{"formula": "Sn₂Pb₂RbCsO₇", "sg": "P3", "case": "neutral Sn vacancy (site 1 of 2), periodic cell with 26 atoms", "xc": "DFT (PBEsol)", "total spin moment per cell [μ_B]": 4, "highest spin moment of any atom [μ_B]": 0.893}
{"formula": "InGa2AlO6", "sg": "Cm", "case": "Cd substituting for Ga (site 1 of 2), 1 in 6", "xc": "r2SCAN meta-GGA", "total spin moment per cell [μ_B]": 1, "highest spin moment of any atom [μ_B]": 0.181}
{"formula": "MgHfTa2O8", "sg": "C2", "case": "neutral Mg-on-Ta antisite (site 1 of 2), 24-atom cell", "xc": "PW91", "total spin moment per cell [μ_B]": 3, "highest spin moment of any atom [μ_B]": 0.569}
{"formula": "FeCoF4", "sg": "Cmmm", "case": "neutral F vacancy (next to 2 Co and 1 Fe), 24-atom cell", "xc": "RPBE", "remark": "doubtful: the moment doesn't fit the electron count, so bands are partly filled on this k-mesh", "total spin moment per cell [μ_B]": 5.607, "highest spin moment of any atom [μ_B]": 3.731}
{"formula": "Ge₃Si₃N₈", "sg": "C2", "case": "neutral N vacancy (site 4 of 4), periodic cell with 28 atoms", "xc": "DFT (PBEsol)", "remark": "doubtful", "total spin moment per cell [μ_B]": 0.481, "highest spin moment of any atom [μ_B]": 0.070}
{"formula": "AlLiH₄", "sg": "Cmm2", "case": "neutral Al vacancy, biaxial ε_∥ = +0.75% on (110), 48 atoms/cell", "xc": "DFT (PBE)", "total spin moment per cell [μ_B]": 3, "highest spin moment of any atom [μ_B]": 0.514}
{"formula": "Mg4AsBr3Cl2", "sg": "P-62m", "case": "Cu substituting for Mg (next to 2 As and 3 Br), 6.25% Cu", "xc": "DFT (PBEsol)", "remark": "doubtful", "total spin moment per cell [μ_B]": 1.001}
{"formula": "Mo₂S₃Se", "sg": "P3m1", "case": "neutral antisite Mo on the S sublattice (site 3 of 3), periodic cell with 24 atoms", "xc": "DFT (PBEsol)", "remark": "doubtful", "total spin moment per cell [μ_B]": 2, "highest spin moment of any atom [μ_B]": 1.357}
{"formula": "SnSi₅C₆", "sg": "P3m1", "case": "B on the C site (site 2 of 6), 1 out of 24", "xc": "DFT (PBE)", "remark": "doubtful", "total spin moment per cell [μ_B]": 0.248, "highest spin moment of any atom [μ_B]": 0.047}
{"formula": "Sn3Si3Ge10", "sg": "Imm2", "case": "Mn substituting for Sn (next to 2 Ge and 2 Si), 1 in 6", "xc": "r²SCAN+rVV10", "remark": "doubtful: the moment doesn't fit the electron count, so bands are partly filled on this k-mesh", "total spin moment per cell [μ_B]": 3.596, "highest spin moment of any atom [μ_B]": 3.707}
{"formula": "CoMg₂O₄", "sg": "Fd3̄m", "case": "Pd on the Co site, 1 out of 4", "xc": "LDA+U", "remark": "doubtful", "total spin moment per cell [μ_B]": 7, "highest spin moment of any atom [μ_B]": 3.122}
{"formula": "delafossite InAgO₂", "case": "neutral Ag vacancy, periodic cell with 28 atoms", "xc": "DFT (PBE)", "total spin moment per cell [μ_B]": 1, "highest spin moment of any atom [μ_B]": 0.077}
{"formula": "Al₈As₇Bi", "sg": "Pmm2", "case": "neutral Al vacancy (site 3 of 6), periodic cell with 32 atoms", "xc": "HSE06 hybrid DFT", "remark": "doubtful", "total spin moment per cell [μ_B]": 0.001, "highest spin moment of any atom [μ_B]": 0.010}
{"formula": "Ga₂AlScN₄", "sg": "R3m", "case": "neutral Ga vacancy (site 2 of 2), biaxial ε_∥ = +0.8% on (0001), 32 atoms/cell", "xc": "DFT (PBEsol)", "remark": "doubtful: the moment doesn't fit the electron count, so bands are partly filled on this k-mesh", "total spin moment per cell [μ_B]": 1.63, "highest spin moment of any atom [μ_B]": 0.120}
{"formula": "γ-GaSe", "case": "neutral Ga vacancy (site 1 of 2), periodic cell with 28 atoms", "xc": "vdW-DF-C09", "remark": "doubtful", "total spin moment per cell [μ_B]": 0.243, "highest spin moment of any atom [μ_B]": 0.070}
{"formula": "Mn₂CrO₆", "case": "Fe on the Cr site in a sheet, 1 out of 4", "xc": "DFT (PBEsol)", "remark": "doubtful: the moment doesn't fit the electron count, so bands are partly filled on this k-mesh", "total spin moment per cell [μ_B]": 32.23, "highest spin moment of any atom [μ_B]": 2.824}
{"formula": "Ge₅Si", "sg": "Cm", "case": "neutral Ge vacancy (next to 2 Ge and 2 Si), periodic cell with 30 atoms", "xc": "r2SCAN meta-GGA", "remark": "doubtful: the moment doesn't fit the electron count, so bands are partly filled on this k-mesh", "total spin moment per cell [μ_B]": 0.519, "highest spin moment of any atom [μ_B]": 0.096}
{"formula": "InLiCs₂Cl₆", "sg": "Fm3̄m", "case": "O on the Cl site, with 16.7% oxygen", "xc": "DFT (PBE)", "total spin moment per cell [μ_B]": 1, "highest spin moment of any atom [μ_B]": 0.832}
{"formula": "Cs₂ClBr", "sg": "P4/mmm", "case": "neutral Br vacancy, periodic cell with 32 atoms", "xc": "DFT-LDA", "remark": "doubtful", "total spin moment per cell [μ_B]": 0.000, "highest spin moment of any atom [μ_B]": 0.000}
{"formula": "MoSe2", "case": "P substituting for Se in a sheet, 4.17% P", "xc": "DFT (PBEsol)", "remark": "doubtful", "total spin moment per cell [μ_B]": 0.919}
{"formula": "WS₂", "case": "As on the S site in a sheet, with 7.14% arsenic", "xc": "r2SCAN meta-GGA", "remark": "doubtful", "total spin moment per cell [μ_B]": 0.333, "highest spin moment of any atom [μ_B]": 0.034}
{"formula": "Na₂Te", "sg": "Pnma", "case": "P on the Te site, 1 out of 8", "xc": "DFT (PBE)", "total spin moment per cell [μ_B]": 1, "highest spin moment of any atom [μ_B]": 0.236}
{"formula": "CdHgSTe", "sg": "R3m", "case": "Bi substituting for Te, 1 in 7", "xc": "DFT (PBEsol)", "remark": "doubtful", "total spin moment per cell [μ_B]": 0.245, "highest spin moment of any atom [μ_B]": 0.040}
{"formula": "GeSb₂Se₂Te₂", "case": "I on the Te site (3-fold site) in a sheet, 1 out of 8", "xc": "DFT (PBE)", "remark": "doubtful: the moment doesn't fit the electron count, so bands are partly filled on this k-mesh", "total spin moment per cell [μ_B]": 0.547, "highest spin moment of any atom [μ_B]": 0.024}
{"formula": "RbKAl2F8", "sg": "Cmmm", "case": "neutral F vacancy (site 1 of 3), 24-atom cell", "xc": "r²SCAN+rVV10", "total spin moment per cell [μ_B]": 1, "highest spin moment of any atom [μ_B]": 0.051}
{"formula": "Al₂LuScO₆", "sg": "P3̄m1", "case": "N on the O site (site 1 of 3), 1 out of 18", "xc": "r2SCAN meta-GGA", "total spin moment per cell [μ_B]": 1, "highest spin moment of any atom [μ_B]": 0.486}
{"formula": "Li4PbSe2I2", "sg": "P4/mmm", "case": "Te substituting for I (8-fold site), 1 in 8", "xc": "MS2", "remark": "doubtful", "total spin moment per cell [μ_B]": 1}
{"formula": "Ru₂NbTi", "sg": "P4/mmm", "case": "Co on the Ru site, 1 out of 16", "xc": "DFT (PBEsol)", "total spin moment per cell [μ_B]": 2.103, "highest spin moment of any atom [μ_B]": 1.360}
{"formula": "Mg2Zn3O5", "sg": "Cm", "case": "Mn substituting for Zn (site 3 of 3), 1 in 9", "xc": "DFT-LDA", "total spin moment per cell [μ_B]": 5, "highest spin moment of any atom [μ_B]": 4.201}
{"formula": "H12CrN4Cl2I", "sg": "C2/m", "case": "neutral Cl vacancy, 40-atom cell", "xc": "DFT (PBEsol)", "total spin moment per cell [μ_B]": 6.999, "highest spin moment of any atom [μ_B]": 3.515}
{"formula": "ZrHf₃O₈", "sg": "Pmm2", "case": "Y on the Hf site (site 2 of 2), 1 out of 6", "xc": "DFT (PBEsol)", "remark": "doubtful", "total spin moment per cell [μ_B]": 0.314, "highest spin moment of any atom [μ_B]": 0.034}
{"formula": "AlGaS₃", "sg": "R3c", "case": "neutral antisite S on the Al sublattice, periodic cell with 40 atoms", "xc": "DFT (PBEsol)", "total spin moment per cell [μ_B]": 1, "highest spin moment of any atom [μ_B]": 0.201}